| formula | space group | functional | remark | enthalpy of mixing ΔH_mix from the I4/mmm end members ZrNbSb and ZrNbBi [meV per atom] |
|---|---|---|---|---|
| Zr4Nb4Bi3Sb | Amm2 | GGA-PBEsol | doubtful: the cell and its end members may not have kept one structure | 4.61 |